| Formula | Symmetry | System | Theory | Remark | Result |
|---|---|---|---|---|---|
| orthorhombic Pt4Se3SO16 | Imm2, No. 44 | - | PBE0-1/3 | - | calculated electronic band gap 3.18 eV |
| tetragonal BaRhAl6 | P4/mmm, No. 123 | silicon-for-aluminum substitution (Si_Al) (next to 5 Al), 1 out of 24 | r2SCAN+SOC | - | density of states N(E) averaged over approximately E_F ± 0.4 eV 0.341 states/eV per atom |
| tetragonal Ta2W | I4/mmm, No. 139 | (001) face, 19.5-Å-thick slab | DFT (r2SCAN) | - | density of states N(E) averaged over approximately E_F ± 0.2 eV 0.792 states/eV per atom |
| tetragonal Ba2AuTe2F2 | P-4m2, No. 115 | antimony-for-tellurium substitution (Sb_Te), 1 out of 8 | DFT (PBEsol) | - | energy of substitution 0.91 eV |
| SrAu2Ga | P63/mmc | - | DFT (PBEsol) | - | C33 62.65 GPa; C44 24.48 GPa; Poisson's ratio from the Hill-averaged bulk and shear moduli 0.310; longitudinal sound velocity v_l (polycrystalline) 3.072 km/s; isotropic aggregate V_S 1.611 km/s; Debye characteristic temperature from elastic data 189.1 K |
| orthorhombic VCoNi | Imm2, No. 44 | - | DFT (r2SCAN) | - | cell volume per atom 11.1 Å³ per atom |
| monoclinic ZrMoSe4 | Cm, No. 8 | 2D form, N = 2 layers | DFT-LDA | doubtful | VBM depth below vacuum 5.92 eV |
| tetragonal CaAu2In2 | I4/mmm, No. 139 | (100) face, 6.5-Å-thick slab | DFT (PBEsol) | - | vacuum work function 3.82 eV |
| tetragonal HfW3N2 | P4mm, No. 99 | carbon-for-nitrogen substitution (C_N) (next to 4 Hf and 2 W), 1 out of 8 | DFT (PBEsol) | - | energy of substitution 1.89 eV |
| cubic MoPd12 | Im-3, No. 204 | - | DFT (r2SCAN) | - | density of states N(E) averaged over approximately E_F ± 0.4 eV 1.126 states/eV per atom |
| monoclinic EuGa | C2/m, No. 12 | (001) face, 10.5-Å-thick slab | DFT (PBEsol) | - | vacuum work function 2.89 eV |
| stannite Cu2ZnGeS4 | I-42m | In substituting for Ge, 1 in 5 | DFT (r2SCAN) | - | lattice constant a 5.301 Å; c lattice constant 10.69 Å; doped-site bond distance d_avg, averaged over the 4 nearest neighbours 2.456 Å; relative change in volume per atom 1.419 % |
| tetragonal DyAgAu4 | I-4m2, No. 119 | - | DFT (PBEsol) | - | lattice constant a 5.446 Å; c lattice constant 7.745 Å; volumetric mass density 15.30 g/cm³; mean distance to the closest neighbouring atom 2.874 Å; mean separation ⟨d⟩ between gold and its 6 closest neighbors 2.728 Å |
| orthorhombic AuCu5 | Cmmm, No. 65 | (100) face, 7.3-Å-thick slab | rMS-RPBEl | doubtful: the k-mesh, or the interpolation on it, may be too coarse | density of states N(E) averaged over approximately E_F ± 0.2 eV 0.435 states/eV per atom |
| tetragonal HfNiGe2 | P4/nmm, No. 129 | - | HISS | - | density of states N(E) averaged over approximately E_F ± 0.4 eV 0.395 states/eV per atom |
| tetragonal VWPd4 | P4/mmm, No. 123 | (101) face, 10.6-Å-thick slab | DFT-LDA | - | calculated electronic band gap 0.00 eV |
| Au6Cu5 | Immm | - | DFT (r2SCAN) | - | density of states N(E) averaged over approximately E_F ± 0.4 eV 0.276 states/eV per atom |
| monoclinic Sc5S2 | C2/c, No. 15 | (001) face, 12.4-Å-thick slab | hybrid DFT (HSE06) | - | density of states N(E) averaged over approximately E_F ± 0.2 eV 0.721 states/eV per atom |
| orthorhombic IrSbS | Pca21, No. 29 | (010) face, 18.1-Å-thick slab | hybrid DFT (HSE06) | - | surface energy 1.71 J/m2 |
| rhombohedral V2Mn3CoSi2 | R3m, No. 160 | platinum-for-cobalt substitution (Pt_Co), 1 out of 4 | hybrid DFT (HSE06) | - | density of states N(E) averaged over approximately E_F ± 0.4 eV 0.392 states/eV per atom |
| CaPtGa2 | - | film, in (010) orientation,, ~10 Å thick, outermost Ca replaced by Eu | HISS | - | density of states N(E) averaged over approximately E_F ± 0.2 eV 0.380 states/eV per atom; spin polarization around the Fermi energy -7.23 %; maximum local spin moment 6.994 μB |
| orthorhombic Y2Ni2Ga | Immm, No. 71 | (010) face, 7.9-Å-thick slab | hybrid DFT (HSE06) | doubtful: the k-mesh, or the interpolation on it, may be too coarse | vacuum work function 3.46 eV |
| orthorhombic zinc metagermanate (ZnGeO3) | Pnma, No. 62 | boron-for-germanium substitution (B_Ge), 1 out of 8 | PBEsol+SOC | - | total magnetization of the cell 1 μB; maximum local spin moment 0.406 μB; max. abs. orbital moment on a single atom 0.001 μB |
| monoclinic Cu2GaBSeS3 | Cc, No. 9 | - | hybrid DFT (HSE06) | - | calculated electronic band gap 0.80 eV |
| tetragonal Ba2Ti5O9 | P4/mmm, No. 123 | lanthanum-for-barium substitution (La_Ba), 1 out of 4 | DFT (r2SCAN) | - | lattice constant a 3.999 Å; c lattice constant 12.12 Å; doped-site bond distance d_avg, averaged over the 12 nearest neighbours 2.772 Å; relative change in volume per atom -1.325 % |
| monoclinic FeBi2F8 | C2/m, No. 12 | - | r2SCAN+rVV10 | - | maximum local spin moment 3.523 μB |
| Sc3VRu4 | P4/mmm | - | PET-OMat-S (machine-learned potential) | - | C44 52.27 GPa; Poisson's ratio from the Hill-averaged bulk and shear moduli 0.315; longitudinal sound velocity v_l (polycrystalline) 5.618 km/s; isotropic aggregate V_S 2.922 km/s; Debye characteristic temperature from elastic data 388.2 K |
| orthorhombic CaCu2O3 | Pmmn, No. 59 | lead-for-copper substitution (Pb_Cu), 1 out of 16 | WC | - | density of states N(E) averaged over approximately E_F ± 0.4 eV 0.293 states/eV per atom |
| tetragonal CrIr4 | I4/m, No. 87 | (001) face, 9.4-Å-thick slab | MS1 | - | density of states N(E) averaged over approximately E_F ± 0.2 eV 0.990 states/eV per atom; spin polarization around the Fermi energy 10.80 %; maximum local spin moment 3.323 μB |
| monoclinic Ga14SiAl5B5As25 | Cm, No. 8 | - | hybrid DFT (HSE06) | - | calculated widest DOS gap near the Fermi level E_F 1.267 eV; calculated energy separation between the highest filled and lowest empty states 0.000 eV |
| monoclinic GeSi3C3Sn | C2, No. 5 | boron-for-carbon substitution (B_C) (site 4 of 4), 1 out of 12 | DFT (r2SCAN) | - | lattice constant a 10.73 Å; lattice parameter b 4.824 Å; c lattice constant 9.586 Å; doped-site bond distance d_avg, averaged over the 4 nearest neighbours 2.080 Å; relative change in volume per atom 1.281 % |
| monoclinic K2Cd3SnP4 | Cm, No. 8 | - | DFT (r2SCAN) | - | formation energy from the elements -0.37 eV per atom |